Computed values

GGA-PBEsol gives the (001) face of gallium bismuthide (space group P4/nmm, No. 129) (18.8 Å slab) (remark: doubtful) a density of electronic states g(E) within roughly 0.2 eV on either side of the Fermi level of 0.299 states/eV per atom.

r²SCAN gives the (100) surface of SrCu2Sb2 (space group P4/nmm) (4.5 Å film) a density of electronic states g(E) within roughly 0.2 eV on either side of the Fermi level of 0.378 states/eV per atom.

DFT-LDA gives a thin film exposing the (110) face of rhodium metal (approximately 8 Å thick, with Ni on the outermost Rh sites) a density of electronic states g(E) within roughly 0.2 eV on either side of the Fermi level of 1.889 states/eV per atom, a spin polarization around the Fermi energy of -6.31 % and a largest local magnetic moment (spin contribution) of 0.517 μ_B.

WC predicts that MgAg₂ (space group Cmcm, No. 63) has a density of electronic states g(E) within roughly 0.2 eV on either side of the Fermi level of 0.324 states/eV per atom.

GGA-PBEsol gives the (110) face of HfCo₂Si (space group P4/mmm, No. 123) (7.9 Å slab) a density of electronic states g(E) within roughly 0.2 eV on either side of the Fermi level of 0.646 states/eV per atom.

optB88-vdW gives Hf₂ZrC₃ (space group P3̄m1, No. 164) a density of electronic states g(E) within roughly 0.2 eV on either side of the Fermi level of 0.138 states/eV per atom.

DFT-LDA gives the (101̄0) face of Zr₃CN₂ (space group P3̄m1, No. 164) (11.3 Å slab) a density of electronic states g(E) within roughly 0.2 eV on either side of the Fermi level of 0.336 states/eV per atom.

GGA-PBEsol gives the (110) face of MgAg₂Al (space group Fm3̄m, No. 225) (9.2 Å slab) a density of electronic states g(E) within roughly 0.2 eV on either side of the Fermi level of 0.348 states/eV per atom.